AsCdGdO (P4/nmm); r²SCANh; largest atomic spin magnetic moment: 6.783 μ_B
C8H12O4 (P-1), 6 GPa; PET-OMat-S+D3(BJ) (machine-learned potential); lowest optical phonon frequency at Γ (imaginary shown as negative): 126.2 1/cm
O8Pb6Sn (Fm-3m); r²SCAN; enthalpy of formation: -1.22 eV per atom
C2Cl4N3P (Cmcm), 1 GPa; r²SCAN+D4; average volume per atom: 18.1 A^3/atom
Ag3Al4Cu (Pmmm); PET-OMat-S (machine-learned potential); enthalpy of formation: -0.04 eV per atom
Pb2SrCaS4 (P2/m); GW (G₀W₀@HSE06); computed direct band gap: 2.710 eV
FeO2Pd (R-3m); r²SCAN (remark: doubtful: the cell may not be fully relaxed); theoretical density: 7.474 g cm⁻³; mean nearest-neighbour (NN) spacing: 1.962 Å; lattice parameter along the a axis: 2.864 Å; lattice parameter c: 18.23 Å; average distance from the Fe site to its 6 nearest neighbors: 1.945 Å
LaMoSbO6 (P312); PBEsol; average volume per atom: 14.3 A^3/atom
Al2B6N5P3 (P3m1), -1% [1-100] uniaxial strain; SevenNet-0 (machine-learned potential); average volume per atom: 9.2 A^3/atom
Ge3S5Te (P3m1); HSE06; DOS within ~0.2 eV of E_F: 0.183 states/eV per atom
Ge2HfO8Ti (I-4), +1.6% equibiaxial strain in (001); PBEsol (remark: doubtful: two programs disagree under PBEsol); extinction coefficient k at 193 nm: 1.261
MgScIr4 (F-43m), +0.5% uniaxial strain along [111]; PET-OMat-S (machine-learned potential); average volume per atom: 16.8 A^3/atom
HfPSc (P4/nmm); r²SCAN; compression modulus: 118 GPa
Al5SeS4 (Immm), on the lattice of Sc5SeS4; PET-OMAD-S (machine-learned potential); Voigt–Reuss–Hill shear modulus: 23.86 GPa; VRH Young's modulus: 63.03 GPa; Poisson's ratio (Hill): 0.321; longitudinal sound velocity v_l (polycrystalline): 5.282 km/s; transverse elastic wave velocity in the polycrystal: 2.715 km/s; Debye temperature from elastic constants: 348.4 K
HKP (P1), -3% [100] uniaxial strain; CAM-B3LYP; computed bandgap: 5.34 eV
NdAlSi2 (P-3m1), +2.4% biaxial strain in the (0001) plane, other dimensions held; HSE06; DOS within ~0.2 eV of E_F: 0.281 states/eV per atom; spin polarization P close to the Fermi level: 9.64 %; largest atomic spin magnetic moment: 3.061 μ_B; strain energy: 13.79 meV per atom; average in-plane normal stress (+ tensile, − compressive): 4.318 GPa
Xe (xenon) (R-3m), 4 GPa; r²SCAN+rVV10; enthalpy difference with respect to fcc: -0.14 meV per atom
Al3Fe5 (Im-3m); LDA; total magnetic moment per atom: 0.51 Bohr magnetons per atom
LuCuBi2 (P4/nmm); SG4; DOS within ~0.2 eV of E_F: 0.325 states/eV per atom
Ir5Pd (P4/mmm); GAM; DOS within ~0.2 eV of E_F: 1.208 states/eV per atom
Ti2V6Zr (C2/m), keeping the ZrTi2Nb6 lattice; PBEsol; DOS within ~0.2 eV of E_F: 1.656 states/eV per atom; Voigt–Reuss–Hill shear modulus: 10.90 GPa; VRH Young's modulus: 30.72 GPa; Poisson's ratio (Hill): 0.409; longitudinal sound velocity v_l (polycrystalline): 3.712 km/s; transverse elastic wave velocity in the polycrystal: 1.458 km/s
Ag3HfNaTe4 (P-43m); PBEsol; electron effective mass m*: 0.60 m_0
AlB2 (aluminum diboride) (P6/mmm), uniaxial [11-20] strain of +3%, laterally clamped; HSE06; computed bandgap: 0.00 eV
F6TiY (Fm-3m); LDA; DOS within ~0.2 eV of E_F: 0.885 states/eV per atom; spin polarization P close to the Fermi level: 100 %; largest atomic spin magnetic moment: 0.690 μ_B